Simulation summary

Sn4CGe3 (space group P3m1, No. 156) / HSE06 / cell volume per atom: 25.3 Å³ per atom